Computed values

- single Ru adatom on Mo(110) with In in a quarter of its top layer: r2SCAN+rVV10 (remark: the added element's arrangement is assumed) d_min(adatom–Mo) at the lowest-energy adsorption site 2.41 angstrom, height h at the preferred adsorption site, above the top atom of the clean surface 1.11 angstrom, QTAIM (Bader) charge at the minimum-energy site -0.61 e, adatom spin moment magnitude (Hirshfeld) at the preferred adsorption site 0.00 Bohr magnetons
- Pt/β-Mo₂N(001) (single adatom, clean surface): rev-vdW-DF2 d_min(adatom–Mo) at the lowest-energy adsorption site 2.70 angstrom, height h at the preferred adsorption site, above the top atom of the clean surface 1.48 angstrom, QTAIM (Bader) charge at the minimum-energy site -0.72 e, adatom spin moment magnitude (Hirshfeld) at the preferred adsorption site 0.00 Bohr magnetons
- a single Ru adatom on one layer of pseudomorphic Mo on Ru(0001): r2SCAN+rVV10 (remark: the added element's arrangement is assumed) closest Mo separation at the diffusion saddle point (lowest-barrier hop) 2.33 angstrom, adatom height at the transition state of the easiest hop, relative to the clean surface's outermost atom 1.80 angstrom, net atomic charge from Bader analysis at the saddle of the easiest hop -0.56 e, absolute Hirshfeld spin moment of the adatom at the saddle point of the easiest hop 0.00 Bohr magnetons